Simulation summary

Sb_Ga-substituted α-Ga₂O₃ (R-3c) at an Sb fraction of 1.56% on the Ga site, 6.5×10²⁰ cm⁻³ (periodic charge-neutral doping, pristine r2SCAN lattice constants, SOC not included) was studied in TASK on r²SCAN geometries (remark: not checked against measurements), where its impurity scattering potential for electrons (rms matrix element times cell volume) at q = 0.59 Å⁻¹ and 1.04 eV from the conduction band edge equals 120 eV Å³.
The tin–fluorine complex (Sn(Ga)–Fᵢ) in GaN (charge 0, Cs symmetry, local vibrational mode: the 2nd highest of 6, mostly of atoms other than the defect's F) was studied in DFT (r2SCAN), where its fraction of the mode's kinetic energy on one N atom 2.30 Å from the defect F atom equals 0.45, its fraction of the mode's kinetic energy on one N atom 2.29 Å from the defect F atom equals 0.36 and its KE(defect F)/KE(mode) equals 0.08.
Ni on Mg's site in MgAl2O4 spinel (Fd-3m) was studied in hybrid DFT (HSE06) (remark: this charge state isn't settled), where its nearest-neighbour Ni–O distance, charge state +1 equals 1.85 Å, its nickel displacement from the lattice site in the +1 charge state equals 0.00 Å, its nearest-neighbour Ni–O distance, charge state 0 equals 1.95 Å, its nickel displacement from the lattice site in the 0 charge state equals 0.03 Å, its nearest-neighbour Ni–O distance, charge state -1 equals 1.97 Å and its nickel displacement from the lattice site in the -1 charge state equals 0.14 Å.
Within r²SCAN-D4//ωB97X-D3(BJ), the gas-phase dissociative ionization e⁻ + Fe(CO)4(NMe3) → Fe(CO)4⁺ + NMe3 + 2 e⁻ (remark: not checked against measurements; the double hybrid and the other functionals disagree; a ground state's spin is unsure) is found to have a 0 K thermochemical threshold energy of 9.02 eV.
the gas-phase oxidative-addition pathway from PtCl₂(CO) + Cl₂ to PtCl₄(CO) was studied in ωB97X-D3(BJ) (remark: spin-contaminated), where its singlet TS entropy relative to isolated reactants (T = 298 K, p = 1 bar) equals -156.8 J/(mol K) and its zero-point energy of the singlet transition state relative to the separated reactants equals 2.2 kJ mol⁻¹.
Within DFT (r2SCAN), chlorine in an interstitial position (Clᵢ) in MoN (No. 62) (a further low-energy defect structure, host N dislodged to an off-lattice position by Cl taking its site, 6 Mo and 8 N around the Cl atom, which lies 0.10 Å from the closest ideal N site) (remark: not checked against measurements; the small cell strains the interstitial, raising its energy) is found to have a relative energy E_rel with respect to the site most favoured by r2SCAN (Cl with 6 Mo and 7 N neighbours, host N pushed off its lattice site, no zero-point correction) of 0.16 eV.
The reaction O-H* + ZnEt2 → O-ZnEt* + C2H6 (first ligand exchange) on β-Ga₂O₃(010) carrying OH groups at 5.8 per nm² terminal and 5.8 per nm² bridging (slab area 1.37 nm² per cell) was studied in r²SCAN+rVV10 (remark: charges from the smooth valence density), where its atoms-in-molecules (Bader) charge on the reacting hydrogen in the activated complex equals 0.49 e, its atoms-in-molecules (Bader) charge on the reacting zinc in the activated complex equals 1.00 e and its atoms-in-molecules (Bader) charge on the reacting carbon in the activated complex equals -0.34 e.
An F atom (bonded to Al of the surface) of reacted BF3 (split into BF2 (on Al and N) and F (on Al)) on clean AlN(10-10) (adsorbed at a surface density of 1.08 × 10¹⁴ per cm²) was studied in r²SCAN on r²SCAN+rVV10 geometries (remark: other products may be lower), where its Bader atomic charge q(F) in the electronic ground state equals -0.86 e, its Q_Bader of F (final state, incl. core-hole charge) equals -0.01 e and its increase in the adsorbate's Bader electron population with the core hole (an overestimate of the charge transfer) equals 0.13.
A C atom (in C2H5S; bonded to 3 H and C) of reacted EtSH (split into C3H8S (with CH3 from the slab, with no bond to the surface) and H (on O)) on α-cristobalite SiO2(101) with 4.9 OCH3 per nm² (coverage 0.61 per nm²) was studied in r²SCAN+rVV10 (remark: other products may be lower), where its bonded C–H distance equals 1.09 Å, its interatomic distance between bonded C atoms equals 1.52 Å and its height above the topmost non-hydrogen atom of the adsorbate-free surface equals 1.9 Å.
a single rhenium atom on the (100) face of copper was studied in transition-state theory on r²SCAN+rVV10 (remark: this method missed its lab check on barriers; functionals disagree on its spin), where its hopping rate per path in the easiest direction at 25 °C equals 3.6 s⁻¹, its hopping rate per path in the easiest direction at 100 °C equals 850 s⁻¹, its hopping rate per path in the easiest direction at 250 °C equals 430000 s⁻¹ and its hopping rate per path in the easiest direction at 400 °C equals 1.4e+07 s⁻¹.
Within ωB97M-V/SMD//B3LYP-D4 with no outer waters, the aqueous equilibrium [Cu(H2O)6]²⁺ + C4H5NO4²⁻ ⇌ [Cu(C4H5NO4)(H2O)2] + 4 H2O (ligand, in any protonation state: L-aspartate) (remark: this method missed its lab check; the method's mean absolute error on like measurements is 9.3 log units) is found to have a log10 of the complex formation constant at 25 °C of 21.5 and a standard Gibbs free energy of reaction at 25 °C of -123.0 kJ mol⁻¹.
the third transition state in the aqueous cleavage of the Si-N bond of Si(NH2)F2-NHSiH3 (a cluster model of silicon nitride) by H3PO4 with H3O⁺ (3 further explicit waters, etchant at 1 mol/L, its parts already together, associative path; at this point: Si-O forms) was studied in ωB97M-V/SMD//B3LYP-D4, where its Wiberg bond index (WBI) for the Si-N bond to the departing group equals 0.52, its charge of the central Si in Knizia's intrinsic atomic orbital scheme equals 1.95 e, its charge of the departing N atom in the intrinsic atomic orbital basis equals -0.94 e and its Wiberg bond order (WBO) of the forming silicon–oxygen bond equals 0.05.
Zn substituting for Ni at the Σ9 (221)[1-10] symmetric tilt grain boundary in CsCl-type NiAl (most open Ni substitutional site, solute coverage 1/0.74 nm⁻²) was studied in DFT (r2SCAN) (remark: not checked against measurements), where its impurity segregation energy with respect to a substitutional lattice site in bulk NiAl (negative if bound) equals -0.41 eV.
the aqueous cleavage of the Si-Si bond of SiH(OSiH3)2-SiH3 (a cluster model of silicon's native oxide) by F⁻ with NH4⁺ (3 extra explicit H2O, [preassociated etchant] = 1 M, associative mechanism) was studied in ωB97M-V/SMD//B3LYP-D4 (remark: this method missed its lab check; B3LYP-D4 and ωB97M-V disagree, so the saddle may be misplaced), where its overall free-energy barrier ΔG‡ (25 °C, largest climb from the reactants or any earlier minimum) equals 55.5 kJ mol⁻¹ and its base-10 logarithm of the per-bond Eyring rate in s⁻¹ at 25 °C and a pre-associated etchant concentration of 1 mol L⁻¹ equals 3.1.
Within DFT (PBEsol), Gd,F-codoped t-Hf₀.₅Zr₀.₅O₂ (P42/nmc) with 12.5% Gd on the cation sublattice and 6.25% F on the anion sublattice (0 GPa, Hf₁₄Zr₁₄Gd₄O₆₀F₄ quasirandom supercell, single configuration) (remark: the same calculation in r2SCAN+rVV10 missed its lab check; the tetragonal cell is distorted, and is tetragonal only on average) is found to have an average clamped static dielectric constant of 41.7, a smallest principal component of the clamped static dielectric tensor of 22.9, an intermediate principal static κ at fixed strain of 48.5 and a maximum principal value of the clamped static dielectric tensor (constant strain) of 53.8.
Within DFT (r2SCAN), wurtzite CdS (P6₃mc) with an Ga-for-Cd substitution of 6.25%, 1.2×10²¹ per cm³ (periodically arranged neutral impurities, cell dimensions from r2SCAN+rVV10 for the undoped crystal, no spin-orbit interaction) (remark: the same calculation in HSE06 missed its lab check) is found to have a calculated shift in band-gap energy when the undoped host is given as many electrons, balanced by a uniform positive background charge of -0.037 eV, an absorption-edge blueshift for the pristine host with as many added electrons and a uniform compensating background of 1.548 eV, an optical effective mass for the same electron doping modelled by a uniform neutralising background instead of dopants of 0.507 m0 and an unscreened plasma frequency of the undoped host with the same number of electrons in a jellium background of 1.84 eV.